{"compound": "Ba2LaTaO6", "space_group": "R-3", "system": "-1.5% biaxial strain in the (11-20) plane, other dimensions held", "method": "HSE", "remark": "doubtful: the cells may differ in a second way, such as a distortion that only some of them made, so their differences needn't come from the stated change", "shortest distance from Ba to its first shell of neighbours [Å]": 2.646, "longest distance from Ba to its first shell of neighbours [Å]": 2.726}
{"compound": "Ba4Sn3Ge9", "space_group": "Cm", "method": "r²SCAN", "shortest distance from Ba to its first shell of neighbours [Å]": 3.389, "longest distance from Ba to its first shell of neighbours [Å]": 4.314}